Computed values

compound & symmetry & system & method & remark & relative energy vs. R3 ordering [meV atom⁻¹] \\
\hline
ordered ScIn$_{0.5}$Ga$_{0.5}$O$_{3}$ & R32 & R32-ordered, unlike-pair fraction 0% & optB88-vdW & doubtful: it includes the strain energy of another functional's geometry & 1.394 \\
ScIn$_{3}$O$_{6}$ & R32 & - & PBEsol & doubtful: it includes the strain energy of another functional's geometry & -0.650 \\
InGa3O6 & R-3 & R-3 order with 50% unlike pairs & PBE & doubtful: it includes the strain energy of another functional's geometry & 7.879 \\
ordered Ga$_{0.5}$Al$_{1.5}$O$_{3}$ & R$\bar{3}$ & R$\bar{3}$-ordered, unlike-pair fraction 12% & SevenNet-0+D3(BJ) (machine-learned potential) & - & 2.194 \\
KLiNb2O6 & R3m & R3m order with 20% unlike pairs & r2SCAN & - & 357.8 \\
GaSc$_{3}$O$_{6}$ & R32 & R32-ordered, unlike-pair fraction 38% & LDA & - & 0.571 \\
ordered ZnZr$_{0.5}$Ti$_{0.5}$O$_{3}$ & R$\bar{3}$ & R$\bar{3}$-ordered, unlike-pair fraction 0% & PBE & - & 14.76 \\
ordered Ga$_{1.5}$Al$_{0.5}$O$_{3}$ & R32 & R32-ordered, unlike-pair fraction 38% & LDA & doubtful: it includes the strain energy of another functional's geometry & 3.055 \\